First-principles data

Nb3Mo2Pd [P4/mmm, no. 123]
functional: DFT-r2SCAN
states at the Fermi level: 0.89 per eV per atom

IrPd3Sn4 [Pm, no. 6]
functional: DFT-r2SCAN
interband ε2 (0.5 eV): 50
interband ε2 (0.75 eV): 33
interband ε2 (1 eV): 29
interband ε2 (1.25 eV): 28
interband ε2 (1.5 eV): 24
interband ε2 (2 eV): 23